Simulation summary

InGaZnO₄ in a low-density amorphous state at 5.24 g/cm³, O atom (bonded to 2 In and 2 Zn; 3.12 Å from the defect) at an O vacancy holding one H (charge +1; as H on metal; the missing O was bonded to 2 In and 1 Zn; nearest metals In at 2.0 Å, In at 2.1 Å, Zn at 2.2 Å, Zn at 3.1 Å and Ga at 3.2 Å) by r²SCAN (remark: not checked against measurements; a learned potential made the glass; without the cell's charged background, about 0.2 eV higher per unit of positive charge; with the core hole its sign may differ) → O 1s BE shift (initial state only) vs. mean O BE of the defect-free film 0.58 eV, change in the atom's initial-state O 1s binding energy on introducing the defect 0.02 eV